Computed values

Task: estimate the PBE+D3(BJ) result for AuIn (R-3m, #166) (remark: doubtful).
Answer: mean Fermi velocity ⟨v_F⟩ 12.95 10⁵ m/s

Task: estimate the WC result for L12 LuAl3 (remark: doubtful).
Answer: mean Fermi velocity ⟨v_F⟩ 7.235 10⁵ m/s

Task: estimate the DFT-LDA result for MoIrSi (F-43m, #216) (in the unit cell of MoCoSi) (remark: doubtful).
Answer: mean Fermi velocity ⟨v_F⟩ 4.647 10⁵ m/s

Task: estimate the DFT (PBEsol) result for KAlTe2 (P3m1) (on the lattice of AgAlTe2).
Answer: mean Fermi velocity ⟨v_F⟩ 1.939 10⁵ m/s